1. monoclinic NaNiSO₄F (space group C2/c): r2SCAN+U calculated band gap Eg 4.52 eV
2. monoclinic Al₆Zr₁₀N₂Cl (space group C2/m), spin-unpolarized: DFT (r2SCAN) density 5.46 g/cm3, cohesion energy 5.47 eV/atom, DOS at EF 0.657 per eV per atom
3. trigonal Ge₂Sb₂S₅ (space group P3̄m1): r2SCAN+rVV10 formation energy -0.18 eV/atom
4. NaScTe2 (space group R-3m): r2SCAN+rVV10 density 4.72 g/cm3, decomposition energy (negative if stable) -96 meV per atom, cohesion energy 3.99 eV/atom
5. Ba15CuHf16O48 (space group I4mm): r2SCAN0 (remark: the magnetic order is undecided) magnetization M 0.01 μB/atom
6. triclinic ordered GeSe₀.₂₅S₀.₇₅ (space group P1̄), Si-for-S substitution: r2SCAN+rVV10, against HSE06's band edges position of the defect's donor level below E_CBM 1.35 eV
7. perovskite VLaO₃ (space group Pnma), (121) surface: DFT (r2SCAN) ΔE_H* (r2SCAN) -0.29 eV, *CH₃ adsorption energy ΔE from r2SCAN 0.45 eV, ΔE(H*) − ΔE(CH₃*) computed with r2SCAN -0.74 eV
8. trigonal TlKCO₃ (space group P3̄m1): hybrid DFT (HSE06) calculated band gap Eg 3.20 eV
9. MgSb2O4 (space group P42/mbc): DFT (r2SCAN) calculated minimum direct band gap 2.82 eV
10. tetragonal PtNb₂Zr₂ (space group I4/mmm), (110) surface: r2SCAN+rVV10 WF 4.16 eV
11. orthorhombic Pd₂Mg (space group Pnma), (210) surface: DFT (r2SCAN) surface energy per unit area 1.35 J m⁻²
12. ZnGaPS (space group R3m), Ag on Zn's site: r2SCAN, against HSE06's band edges acceptor charge transition level referenced to the VBM 0.52 eV, trap depth of the deepest defect level, relative to the nearest band edge 0.52 eV
13. cubic In₃Pu (space group Pm3̄m), (111) surface: RPBE H adsorption energy (RPBE) 0.06 eV
14. Sr3Be2O5 (space group P21/c): G0W0 with spin-orbit coupling calculated band gap Eg 6.54 eV
15. orthorhombic SnRbBr₃ (space group Pnma): r2SCAN+rVV10 calculated band gap Eg 2.87 eV
16. AuPO4 (space group C2/c): DFT (r2SCAN) formation energy -1.44 eV/atom
17. tetragonal InPd₆Fe (space group P4/mmm), neutral vacancy on the Fe sublattice: DFT (r2SCAN) vacancy-induced change in total magnetic moment -3.97 μB
18. rhombohedral TiPrN₂ (space group R3̄m), (101̄4) surface: DFT (r2SCAN) (remark: on (10−14), N next to Pr, H to N and Pr) DFT-r2SCAN reaction barrier for NH₃ dissociation from the adsorbed molecular precursor 0.24 eV, NH₃ dissociation TS energy (r2SCAN) -0.466 eV
19. orthorhombic Cu₂Hf₃Ge₃ (space group Cmcm): DFT (r2SCAN) particle elongation (Gibbs–Wulff construction) 1.01, flatness of the minimum-surface-energy crystal shape 1.08, fraction of the Wulff shape covered by the predominant {hkl} family 33.1 %, Wulff-shape surface energy Σγ_hkl A_hkl/ΣA_hkl 1.61 J m⁻², E_f of a 5 nm nanoparticle -0.347 eV/atom, Wulff shape sphericity Ψ 0.93
20. Ca4Ni3C4N (space group C2/m): DFT (r2SCAN) formation energy -0.35 eV/atom
21. defect chalcopyrite Al₂HgS₄: hybrid DFT (HSE06) calculated minimum direct band gap 3.23 eV, calculated Eg^SOC 3.13 eV
22. monoclinic Gd₂Na₂Sb₂Se₉ (space group C2/m): r2SCAN+rVV10 (remark: the magnetic order is undecided) magnetization M 0.00 μB/atom
23. Li2CN2 (space group I4/mmm): r2SCAN+rVV10, without spin-orbit coupling, at 300 K DOS effective mass of electrons mde 0.89 m_e, m*_DOS,h 2.80 m_e
24. cubic SiC₂N₄ (space group Pn3̄m): r2SCAN+rVV10 density 1.23 g/cm3, decomposition energy (negative if stable) 259 meV per atom, cohesion energy 5.84 eV/atom